Computed values

[DFT-r2SCAN] hexagonal Se1 Zr2 (P6_3/mmc), S_Se defect, on 1 of 8 sublattice sites: substitution energy = -0.58 eV
[DFT-PBEsol] tetragonal Mo5 W3 (P4mm), Fe_Mo defect (site 2 of 4), on 1 of 20 sublattice sites: substitution energy = 0.69 eV
[DFT-r2SCAN] trigonal Ag1 Ba3 Sr3 Zn2 (P31m), Hg_Zn defect, on 1 of 6 sublattice sites: substitution energy = -0.93 eV
[DFT-PBEsol] cubic Co4 Nb1 Ni1 (F-43m), W_Nb defect, on 1 of 4 sublattice sites: substitution energy = 0.82 eV
[DFT-r2SCAN] Sr2CdAsSb (Cmc21), Si substituting for Sb, 1 in 6 (remark: doubtful): substitution energy = 2.22 eV
[DFT-HSE06] cubic In1 Pt7 (Fm-3m), Ge_In defect, on 1 of 4 sublattice sites: substitution energy = 0.48 eV
[SCAN] orthorhombic Mg2 O4 Si1 (Cmc2_1), Te_Mg defect (4-fold site), on 1 of 20 sublattice sites (remark: doubtful: it includes the strain energy of another functional's geometry): substitution energy = 9.68 eV
[DFT-r2SCAN] V3Al (Pm-3n), Be substituting for Al, 1 in 8: substitution energy = 0.68 eV
[PET-OMat-S (machine-learned potential)] Sr3Ga2P4 (C2/c), Hg substituting for Ga, 1 in 8: substitution energy = 1.36 eV
[DFT-HSE06] rock-salt SnTe, Ta_Sn defect, on 1 of 16 sublattice sites (remark: doubtful: it includes the strain energy of another functional's geometry): substitution energy = 2.03 eV
[DFT-r2SCAN] tetragonal Al4 Au1 Pt3 Y2 (P-4m2), Pd_Pt defect (4-fold site), on 1 of 12 sublattice sites: substitution energy = 0.44 eV
[MACE-MPA-0 (machine-learned potential)] orthorhombic Si6 Ti1 V2 (C222), Cr_V defect, on 1 of 8 sublattice sites: substitution energy = 0.31 eV
[PET-MAD-S 1.6 (machine-learned potential)] Nb2WCN2 (P-6m2), F substituting for N, 1 in 8: substitution energy = 0.93 eV
[DFT-HSE06] KMnF3 (Pnma), Cd substituting for Mn, 1 in 8 (remark: not the ground state; doubtful: two programs disagree under PBEsol): substitution energy = 1.92 eV
[DFT-r2SCAN] La2AuIn8 (P4/mmm), Pt substituting for Au, 1 in 4: substitution energy = -1.11 eV
[PET-MAD-S 1.6 (machine-learned potential)] tetragonal Al1 Au2 Cu1 Te4 (I-42m), Ag_Cu defect, on 1 of 4 sublattice sites: substitution energy = 0.23 eV
[r²SCAN+rVV10] wurtzite-derived ZnSiN2, Fe_Si defect, on 1 of 8 sublattice sites: substitution energy = 4.90 eV
[DFT-PBEsol] TaCo7 (Fm-3m), Hf substituting for Ta, 1 in 4: substitution energy = 0.17 eV
[PET-OMat-S (machine-learned potential)] orthorhombic Au4 Ga3 Y2 Zn1 (C222), Ni_Au defect (site 2 of 3), on 1 of 12 sublattice sites (remark: doubtful: it relaxed to a cell whose proportions differ from the given one's by over 8%): substitution energy = 0.10 eV
[BEEF-vdW] L12 TiPt3, Ge_Pt defect, on 1 of 24 sublattice sites (remark: doubtful: it includes the strain energy of another functional's geometry): substitution energy = 1.88 eV
[PBEsol+D3(BJ)] monoclinic Cd1 Mg2 O4 Zn1 (Pm), Ag_Cd defect (site 1 of 2), on 1 of 4 sublattice sites (remark: doubtful: it includes the strain energy of another functional's geometry): substitution energy = 2.85 eV
[PET-OMat-S (machine-learned potential)] tetragonal Cu1 Ga2 La1 Zn1 (I-4m2), Li_Cu defect, on 1 of 5 sublattice sites: substitution energy = -0.05 eV
[DFT-HSE06] hexagonal Ge3 Hf5 (P6_3/mcm), Co_Ge defect, on 1 of 12 sublattice sites (remark: doubtful): substitution energy = 2.50 eV
[DFT-PBEsol] trigonal Cd3 Hg3 S4 Se2 (P3m1), I_Se defect (next to 4 Cd), on 1 of 6 sublattice sites: substitution energy = 0.47 eV
[DFT-r2SCAN] Pt2Ni2Cu2Al9 (P-3m1), Zn substituting for Al (next to 6 Ni), 1 in 27: substitution energy = 0.80 eV
[r²SCAN+rVV10] Zr3NiCu2Al3 (P31m), Ag substituting for Cu, 1 in 6: substitution energy = 0.75 eV
[BEEF-vdW] orthorhombic Ag4 Au1 Ga1 (Amm2), Al_Ga defect, on 1 of 6 sublattice sites (remark: doubtful: it includes the strain energy of another functional's geometry): substitution energy = -0.04 eV
[DFT-r2SCAN] orthorhombic Al3 Ir1 (Pnma), Ge_Al defect (site 1 of 2), on 1 of 24 sublattice sites (remark: doubtful): substitution energy = 1.76 eV
[rSCAN] monoclinic C3 Ge1 Si1 (Cm), Sn_C defect (site 6 of 6), on 1 of 18 sublattice sites (remark: doubtful: it includes the strain energy of another functional's geometry): substitution energy = 0.54 eV
[DFT-HSE06] CsCl-type RuSi (Pm-3m), In_Si defect, on 1 of 16 sublattice sites: substitution energy = 2.08 eV
[rev-vdW-DF2] rhombohedral Sb2Te3, Bi_Sb defect, on 1 of 14 sublattice sites: substitution energy = -0.23 eV
[r²SCAN+rVV10] monoclinic C1 Cr1 Mo1 Si2 Y2 (Cm), vanadium on the Cr site, on 1 of 4 sublattice sites (remark: doubtful: it includes the strain energy of another functional's geometry): substitution energy = -0.67 eV